Crystal, Symmetry, Functional, Remark, Formation enthalpy [eV atom⁻¹]
orthorhombic Ag1 Au2 Ca6 Mg3, Cmmm, AM05, -, -0.3
cubic Cu3 Ta1, Pm-3m, RPA@r2SCAN, -, 0.4
monoclinic Au1 Na1 Se2 Sn1, P2/c, AM05, doubtful: it includes the strain energy of another functional's geometry, -0.5
cubic As1 Na3 S4, I-43m, DFT (PBEsol), -, -0.8
tetragonal Al1 C2 Ga3 La2 Mn4, I4mm, MACE-MPA-0 (machine-learned potential), -, -0.4
Ag2AuCu, P4/mmm, DFT-LDA, -, 0.0
Ti3NbPd8, C2/m, DFT (PBEsol), -, -0.6
rhombohedral Be2 Cd3 Se5, R3m, DFT (r2SCAN), -, -0.7